When SrMgAu2Ga2 [P-3m1] is calculated with HSE, the DOS within ~0.2 eV of EF is 0.291 states/eV per atom. When A15 V3Pt [Pm-3n] (uniaxial strain ∥ [110]: +0.75%) is calculated with TM, the DOS within ~0.2 eV of EF is 1.432 states/eV per atom.